{"formula": "HfAl5", "sg": "Cmmm, orthorhombic", "xc": "HSE06", "remark": "without LO-TO splitting", "maximum zone-center phonon frequency (no LO-TO splitting) [cm^-1]": 325}